| Crystal | Symmetry | System | lab value | Method | Remark | Result |
|---|---|---|---|---|---|---|
| CdHg₂Te₃ | F222, orthorhombic | - | - | DFT (PBEsol) | - | a-axis lattice constant 3.152 angstrom; lattice constant b 8.189 angstrom; lattice parameter c 24.76 angstrom |
| Co3CuAl3 | R3m | Hg substituting for Al (next to 6 Al and 6 Co), 16.7% Hg | - | optPBE-vdW | doubtful: the result may have an error that comes from the set-up or the analysis | cell spin magnetic moment 6.93 Bohr magnetons |
| Ag₂Au₂Sr | I4/mmm, tetragonal | - | - | SevenNet-l3i5 (machine-learned potential) | - | mean atomic volume 23.4 A^3/atom |
| scheelite-type barium molybdate(VI) | - | - | optical gap 4.3 eV (scheelite, powder, solid-state synthesis at 900 C, crystallite size 154 nm, UV-Vis absorption) | DFT (PBEsol) | - | theoretical band-gap energy 4.05 eV |
| ordered In₀.₂₅Ga₀.₇₅P₀.₂₅As₀.₇₅ | P1, triclinic | lead substituting for gallium (next to 3 As and 1 P), site fraction 1/12 | - | r2SCAN meta-GGA | - | theoretical maximum gap around the Fermi energy 0.240 eV; theoretical HOMO-LUMO energy gap ΔEHL 0.000 eV |
| vanadium(IV) telluride | R3m, rhombohedral | 2D form, 1-layer slab | - | rev-vdW-DF2 | - | heat of formation -0.21 eV per atom |
| InLa₂MgN | P4/mmm, tetragonal | cadmium substituting for magnesium, site fraction 1/6 | - | SevenNet-l3i5 (machine-learned potential) | - | substitutional energy 0.38 eV |
| SrAg2S2 | P-3m1 | (0001) surface, 6.9 Å film | - | LAK | - | theoretical band-gap energy 1.62 eV |
| Al4AsSb3 | P3m1 | (11-20) surface, 10.6 Å film | - | DFT (PBEsol) | - | ionization potential 5.03 eV |
| (0001) GaRh₂Sc₄ surface | R3̄m, rhombohedral | 21.8-Å-thick slab | - | HSE06 hybrid DFT | doubtful: it includes the strain energy of another functional's geometry | surface energy σ 1.10 J/m2 |
| (100) AlInO₃ surface | Pnma, orthorhombic | 7.9-Å-thick slab | - | HISS+SOC | - | electron affinity (EA) 4.14 eV |
| (100) Ac₂CsF₇ surface | Cmmm, orthorhombic | 11.6-Å-thick slab | - | HSE06 hybrid DFT | - | electron affinity (EA) 1.31 eV |